Calculated properties

Q: What does PBEsol give for monoclinic MgK₂SiTeSe₃ in Cm (remark: doubtful)?
A: The harmonic average of the effective mass of holes over crystal directions is 0.742 m₀.

Task: estimate the OFR2 result for trigonal TaMo₃Se₇Te in P3m1 (remark: doubtful: it includes the strain energy of another functional's geometry).
Answer: E_f -0.70 eV/atom

Task: estimate the PBEsol result for tetragonal Fe₂InSi in P4/mmm.
Answer: DOS near EF (about ±0.2 eV) 0.980 states/eV per atom, average electron speed at the Fermi level 2.464 10⁵ m/s, spin polarisation in the vicinity of the Fermi level -49.56 %, Voigt–Reuss–Hill shear modulus 81.86 GPa, Hill-averaged Young's modulus 208.5 GPa and elastic stiffness c11 297.3 GPa

Task: estimate the PBEsol result for cubic Ti₃Cu in Pm3̄m (-1% biaxial strain in the (110) plane).
Answer: DOS near EF (about ±0.2 eV) 1.632 states/eV per atom, average electron speed at the Fermi level 1.662 10⁵ m/s and strain energy 0.682 meV per atom

Task: estimate the HSE06 result for monoclinic Li₂NiPbO₄ in P2/m.
Answer: theoretical energy band gap 2.44 eV

Task: estimate the PBEsol result for rhombohedral NiAl in R3̄m.
Answer: DOS near EF (about ±0.2 eV) 0.401 states/eV per atom, average electron speed at the Fermi level 6.219 10⁵ m/s, Voigt–Reuss–Hill shear modulus 67.83 GPa, Hill-averaged Young's modulus 177.9 GPa, elastic stiffness c11 242.6 GPa and elastic stiffness c12 108.0 GPa
In the lab, NiAl (B2, Pm-3m) shows a shear modulus of 71.5 GPa (298 K). In the lab, NiAl (Pm-3m) shows a Young's modulus of 188 GPa (polycrystal, 298 K).

Q: What does optB88-vdW give for orthorhombic CaIrInSn in Cmc2₁ (at 2 GPa)?
A: The DOS near EF (about ±0.2 eV) is 0.455 states/eV per atom.

Q: What does PBEsol give for tetragonal CrRu₂ZnN in P4/mmm?
A: The magnetic moment is 0.44 μ_B/atom.

Q: What does LDA give for monoclinic Ba₂SrHgO₄ in P2/m (remark: doubtful: it includes the strain energy of another functional's geometry)?
A: The E_f is -2.28 eV/atom.

Task: estimate the LAK result for cubic Ba₂AsTaO₆ in Fm3̄m.
Answer: median photon energy of the optical transitions 6.932 eV

Task: estimate the r2SCAN result for Ca2CrP3 in P-1.
Answer: E_f -0.85 eV/atom

Q: What does PBEsol+DMFT give for tetragonal W₂MnPtNi₂ in P4mm (+0.8% biaxial strain in the (100) plane)?
A: The largest lasting magnetic moment of any d shell in the paramagnetic regime is 2.793 μ_B and the instantaneous d-shell moment (maximum over sites) is 3.177 μ_B.

Q: What does SevenNet-l3i5 (machine-learned potential) give for tetragonal Cu₂IrAl₃ in P4/mmm (remark: without LO-TO splitting)?
A: The highest-frequency Γ mode without LO–TO splitting is 374 cm^-1.

Task: estimate the optB88-vdW result for monoclinic C₅H₇N₃O₃ in P2₁/c (at 6 GPa).
Answer: theoretical minimum vertical band gap 1.762 eV

Q: What does PBEsol give for orthorhombic Ti₃Co₂NiSi₃ in Amm2?
A: The E_f is -0.86 eV/atom.

Q: What does r2SCAN give for ludlockite PbFe₄As₁₀O₂₂ (+0.5% biaxial strain in the (001) plane) (remark: not the ground state)?
A: The maximum local spin moment is 4.084 μ_B.